With ωB97M-V//r²SCAN+rVV10, we obtain for the reaction O-Zr(NEtMe)3* + NH3 → O-Zr(NH2)(NEtMe)2* + HNEtMe (co-reactant's ligand exchange; following O-H* + Zr(NEtMe)4 → O-Zr(NEtMe)3* + HNEtMe; the grafted Zr is bonded to one O and one OH of the surface) on α-cristobalite SiO2(101) with 4.9 single silanols per nm² (1.63 nm² cell) (remark: r2SCAN+rVV10 missed its lab check on barriers; a lower path may exist) an energy barrier measured from the adsorbed state of 0.54 eV, an apparent barrier referenced to separated reactants of -0.16 eV, a reverse activation energy from an intermediate of 0.31 eV and an overall barrier height, largest energy difference between any state and a later, higher one, counting desorption of 1.30 eV. With r²SCAN+rVV10, we obtain for the reaction SiH4(g) + H* → SiH3* + H2(g) (exchange with a surface group; the molecule's Si atom gives one of its own H atoms to the leaving group, and takes the surface's) at a surface Si atom on hydrogen-covered silicon (110) surface (surface cell area 1.25 nm²) (remark: not checked against measurements) an energy barrier measured from the adsorbed state of 2.34 eV, an apparent barrier referenced to separated reactants of 2.21 eV, an Ea,rev (from adsorbed products) of 2.30 eV and an overall barrier height, largest energy difference between any state and a later, higher one, counting desorption of 2.34 eV.